[r2SCAN+D3(BJ)] Ga5 In1 S1 Se5 (Cm), at 4 GPa (remark: without LO-TO splitting): top optical phonon = 350 cm-1
[DFT-PBEsol] Hf1 O4 Si1 (P6_3mc): elastic constant C33 = 147.8 GPa, elastic constant C44 = 19.39 GPa, Poisson's ratio (Hill average) = 0.408, longitudinal speed of sound in a polycrystal = 6.607 km/s, transverse speed of sound in a polycrystal = 2.601 km/s, elastic Debye temperature = 308.8 K
[hybrid DFT (HSE06)] Ag2 S2 Si1 Te2 Zn1 (Fmm2): volume = 25.5 Å³/atom
[rigid-ion Morse (force field)] Ba2 O8 Sn3 (C2/m), -0.75% biaxial strain in the (001) plane: lowest optical phonon at the zone centre (negative if imaginary) = 81.34 cm⁻¹
[HISS] Br3 Cl3 Hg4 I2 (Fmm2): theoretical band gap = 2.39 eV
[HSE06+BSE] RbAuF6 (R-3): binding energy of the lowest direct exciton = 4.303 eV, energy of the lowest bright exciton = 3.094 eV
[hybrid DFT (HSE06)] Zn2SnGeP4 (I-4), on the lattice of Cd2SnGeP4: theoretical smallest direct gap = 1.167 eV
[PET-MAD-S 1.6 (machine-learned potential)] Al2 Li2 Se3 Te1 (C2): volume = 24.8 Å³/atom
[hybrid DFT (HSE06)] Hf2 Nb1 Sb1 (P4/mmm): density of states within about 0.2 eV of the Fermi level = 0.483 states/eV per atom, mean Fermi velocity = 5.113 10⁵ m/s
[Tersoff (force field)] Ge1 Si7 (P-4m2): volume = 20.3 Å³/atom
[DFT (r2SCAN)] Si2 Zr1 (Cmcm), -1.5% uniaxial strain along [100]: lowest optical phonon at the zone centre (negative if imaginary) = 154.3 cm⁻¹
[mBJ] Al1 In1 Li2 S3 Se1 (P1), -1.6% biaxial strain in the (001) plane: theoretical smallest direct gap = 3.794 eV
[DFT-PBEsol] Cd1 Ga4 P4 Se1 (R3m): mean electron mass = 0.10 m_e
[DFT (r2SCAN)] Si1 Sn1 Zn5 (P4/mmm), on the lattice of Pd5SnSi: density of states within about 0.2 eV of the Fermi level = 0.308 states/eV per atom
[hybrid DFT (HSE06)] Bi1 In1 Rb2 (Cmcm): energy of formation = -0.19 eV/atom
[PET-OMat-S (machine-learned potential)] Be3 S4 Te2 Zn3 (P3m1): elastic constant C44 = 29.92 GPa, Poisson's ratio (Hill average) = 0.265, longitudinal speed of sound in a polycrystal = 5.183 km/s, transverse speed of sound in a polycrystal = 2.929 km/s, elastic Debye temperature = 356.9 K